Simulation summary

r2SCANh gives CaTe2O5 (space group C2/c) a theoretical electronic band gap of 3.84 eV. AM05 predicts that La2ScSn2 (space group Immm) has a N(E) within ~0.2 eV of E_F of 0.994 states/eV per atom. PBEsol gives WMoP2As2 (space group Cm) (+1.5% biaxial strain in the (010) plane) a cell volume per atom of 15.8 A^3/atom. AM05 gives Ge3SeTe2 (space group Immm) (remark: without LO-TO splitting) a highest Γ-point phonon frequency of 136 cm⁻¹. BEEF-vdW gives TiMo3 (space group Fm-3m) (+2% (111) biaxial strain) a N(E) within ~0.2 eV of E_F of 0.842 states/eV per atom, an average electron speed at the Fermi level of 5.335 10⁵ m/s, an E(ε) − E(0) of 10.10 meV/atom and a mean in-plane stress (negative in compression) of 5.490 GPa. LAK predicts that VWFe (space group P4/nmm) (remark: doubtful) has an E_form of -0.05 eV per atom. vdW-DF2 predicts that FrLi3S2 (space group P-3m1) has an electron effective mass of 0.38 m₀. AM05 gives CsCd4Bi3 (space group P4/mmm) (+2.4% [110] uniaxial strain) a N(E) within ~0.2 eV of E_F of 0.195 states/eV per atom. r2SCAN predicts that PbSnMgSe3 (space group P2_1/m) has an E_form of -0.77 eV per atom. r2SCAN gives HgSnBi2 (space group Pm-3m) a density ρ of 10.27 g/cm³, a mean nearest-neighbor separation of 3.268 Å and an a of 7.813 Å. LDA gives RhLi7 (space group Fm-3m) a cell volume per atom of 14.4 A^3/atom. PBEsol predicts that PdPt4 (space group C2/m) (-1% [010] uniaxial strain) has a N(E) within ~0.2 eV of E_F of 1.825 states/eV per atom, an E(ε) − E(0) of 0.880 meV/atom and a σ (uniaxial, tension positive) of -2.271 GPa.